Simulation summary

Within r2SCAN, palladium ditelluride (PdTe₂) [Pa3̄, no. 205] is found to have a σ_abs/V for a small spherical nanoparticle in water at λ = 400–700 nm of 18 μm²/μm³ and a σ_abs/V for a small spherical nanoparticle in water at λ = 700–1350 nm of 5.2 μm²/μm³.
LaCu2GaSi [P4/nmm] was studied in r2SCAN, where its σ_abs/V for a small spherical nanoparticle in water at λ = 400–700 nm equals 18 μm²/μm³ and its σ_abs/V for a small spherical nanoparticle in water at λ = 700–1350 nm equals 8.0 μm²/μm³.
CaIr₃Sn₇ [R3̄c, no. 167] was studied in r2SCAN, where its σ_abs/V for a small spherical nanoparticle in water at λ = 400–700 nm equals 9.9 μm²/μm³ and its σ_abs/V for a small spherical nanoparticle in water at λ = 700–1350 nm equals 3.7 μm²/μm³.
Ti₃AuIn₂ [P4/mmm, no. 123] was studied in r2SCAN, where its σ_abs/V for a small spherical nanoparticle in water at λ = 400–700 nm equals 16 μm²/μm³ and its σ_abs/V for a small spherical nanoparticle in water at λ = 700–1350 nm equals 5.3 μm²/μm³.
Within r2SCAN, tricopper silicide (Cu₃Si) [Cmmm, no. 65] is found to have a σ_abs/V for a small spherical nanoparticle in water at λ = 400–700 nm of 15 μm²/μm³ and a σ_abs/V for a small spherical nanoparticle in water at λ = 700–1350 nm of 4.0 μm²/μm³.
Within r2SCAN+rVV10, GaSb₄Te₇ [P3̄m1, no. 164] is found to have a σ_abs/V for a small spherical nanoparticle in water at λ = 400–700 nm of 7.1 μm²/μm³ and a σ_abs/V for a small spherical nanoparticle in water at λ = 700–1350 nm of 2.0 μm²/μm³.
Ca₃Ag₂Au [Cmmm, no. 65] was studied in r2SCAN, where its σ_abs/V for a small spherical nanoparticle in water at λ = 400–700 nm equals 45 μm²/μm³ and its σ_abs/V for a small spherical nanoparticle in water at λ = 700–1350 nm equals 7.2 μm²/μm³.
Y2Ag3Cd3 [R3m] was studied in r2SCAN, where its σ_abs/V for a small spherical nanoparticle in water at λ = 400–700 nm equals 24 μm²/μm³ and its σ_abs/V for a small spherical nanoparticle in water at λ = 700–1350 nm equals 6.1 μm²/μm³.
Within r2SCAN, TbZn [Pm-3m] is found to have a σ_abs/V for a small spherical nanoparticle in water at λ = 400–700 nm of 16 μm²/μm³ and a σ_abs/V for a small spherical nanoparticle in water at λ = 700–1350 nm of 5.8 μm²/μm³.
Within r2SCAN, La2AlSn [Amm2] is found to have a σ_abs/V for a small spherical nanoparticle in water at λ = 400–700 nm of 15 μm²/μm³ and a σ_abs/V for a small spherical nanoparticle in water at λ = 700–1350 nm of 5.1 μm²/μm³.
Y₄SbTe₂S [P2/m, no. 10] was studied in r2SCAN+rVV10, where its σ_abs/V for a small spherical nanoparticle in water at λ = 400–700 nm equals 18 μm²/μm³ and its σ_abs/V for a small spherical nanoparticle in water at λ = 700–1350 nm equals 13 μm²/μm³.
Within r2SCAN, Sc₄SbP₂ [Cmcm, no. 63] is found to have a σ_abs/V for a small spherical nanoparticle in water at λ = 400–700 nm of 12 μm²/μm³ and a σ_abs/V for a small spherical nanoparticle in water at λ = 700–1350 nm of 8.3 μm²/μm³.